According to SevenNet-0 (machine-learned potential), BaSnHf2O6 (P4/mmm) has a Voigt–Reuss–Hill shear modulus of 82.42 GPa, a VRH Young's modulus of 212.8 GPa, a C11 of 307.4 GPa, a C12 of 106.7 GPa, a C13 of 95.64 GPa and a C33 of 313.6 GPa.

At the MACE-MPA-0 (machine-learned potential) level, Ba3TaSn2O9 (barium tantalum tin oxide) (P4/mmm) shows a Voigt–Reuss–Hill shear modulus of 81.23 GPa, a VRH Young's modulus of 195.7 GPa, a C11 of 228.4 GPa, a C12 of 64.20 GPa, a C13 of 55.30 GPa and a C33 of 191.1 GPa.